PET-OMAD-S (machine-learned potential) predicts that Hf2SrBaO6 in P4/mmm, #123 (-2% biaxial strain in the (001) plane) has an energy relative to the unstrained cell of 14.28 meV/atom and a mean in-plane stress, positive in tension of -8.543 GPa.
DFT-HSE06 predicts that VSnSe4 in P2/m has a net magnetic moment of 0.00 μB per atom.
Experiment gives InP (F-43m) a hole mass of 0.4 m_e (sphalerite). GLLB-SC gives zinc-blende InP in F-43m a hole mass (harmonic mean over directions) of 0.157 m_e.
DFT-PBEsol gives In2GaAlN4 in P3m1 (+1% biaxial strain in the (0001) plane, other dimensions held) a computed smallest direct gap of 0.448 eV.
DFT-PBEsol predicts that Al2CaGe2 in P-3m1, #164 has a density of states within about 0.2 eV of the Fermi level of 0.124 states/eV per atom, a Drude plasma energy (mean over directions) of 2.069 eV, a Drude plasma energy (in the basal plane) of 2.294 eV, a Drude plasma energy (along c) of 1.522 eV, a resistivity times mean free path, ρλ (mean over directions) of 61.92 10⁻¹⁶ Ω m² and a resistivity times mean free path, ρλ (in the basal plane) of 52.09 10⁻¹⁶ Ω m².
PET-OMAD-S (machine-learned potential) gives Zr3TiN4 in Pmmm (+1.6% biaxial strain in the (010) plane) a volume of 11.5 Å³ per atom.
DFT-r2SCAN gives GaBP2 in P-4m2, #115 a shear modulus (Hill average) of 91.21 GPa, a Young's modulus (Hill average) of 218.1 GPa, an elastic constant C11 of 247.1 GPa, an elastic constant C12 of 32.51 GPa and an elastic constant C13 of 69.66 GPa.
DFT-PBEsol gives W3Ge2Si4 in C2/m, #12 a volume of 13.9 Å³ per atom.